Computed values

At the r²SCAN level, a Zn atom (bonded to 4 O; 3.97 Å from the defect) at an O vacancy (charge 0; the missing O was bonded to 1 In, 1 Ga and 1 Zn; nearest metals In at 1.4 Å, Ga at 1.6 Å, Zn at 2.3 Å, Zn at 2.8 Å and Zn at 3.0 Å) in amorphous form of InGaZnO4 (remark: not checked against measurements; a learned potential made the glass; with the core hole its sign may differ) shows a Zn 1s binding energy shift without final-state effects, relative to the Zn average in the defect-free film of -0.18 eV and a Zn 1s binding energy shift in the initial-state approximation, relative to the same atom without the defect of 0.03 eV.